First-principles data

HISS predicts that N_O near the SiO2/GaN polar-face interfaces (N-face (000-1) GaN/a-SiO2 interface 2, site 1.2 Å into the SiO2, bonded to 2 Si) (remark: one site in one model; includes a wider rearrangement of the stack; not converged with the cell's size; the same calculation in HSE06 missed its lab check) has a transition level above valence band of GaN (+2/+1) of 0.72 eV and a transition level above valence band of GaN (+1/-1) of 2.50 eV. HISS gives a near-interface H interstitial at coherently strained Al0.5Ga0.5N on GaN(0001) (d = 6.3 Å from interface 1 into Al0.5Ga0.5N, the Ga face (0001) of GaN against Al0.5Ga0.5N, Ga_1N_1 bonding for q = +1, Al_2Ga_1 bonding for q = -1) (remark: one site in one model; one charge is only metastable; the H stays a proton, with its electrons on the stack's own atoms; the same calculation in HSE06 missed its lab check) a transition level above valence band of GaN (+1/0) of 4.17 eV. TASK gives a near-interface O_i at the GaN(0001)/Al2SiO5 interface (4.6 Å into amorphous Al2SiO5 from interface 2 (N face, (000-1), of GaN against Al2SiO5), bonded to 2 Al + 1 O at charge 0 and to 2 Al at charge -2) (remark: one site in one model; includes a wider rearrangement of the stack; the defect moves or rebonds away from this site; its depth differs with its charge; the same calculation in HSE06 missed its lab check) a transition level above valence band of GaN (0/-2) of 0.31 eV. hybrid DFT (HSE06) gives Zn on Ga's site near the interface of Al2O3 on GaN(0001) (3.4 Å into the GaN from interface 1, the Ga face, (0001), of GaN against Al2O3) (remark: one site in one model; this method missed its lab check) a transition level above valence band of GaN (0/-1) of 0.35 eV. TASK predicts that an N dangling bond (backed by two Si) near the interface of Si3N4 on the polar faces of GaN (2.7 Å into the amorphous Si3N4 from interface 1, the Ga face, (0001), of GaN against Si3N4) (remark: one site in one model; one charge is only metastable; the glass itself may hold the carrier; the carrier is trapped on other atoms nearby; the same calculation in HSE06 missed its lab check) has a transition level above valence band of GaN (+1/0) of 0.18 eV.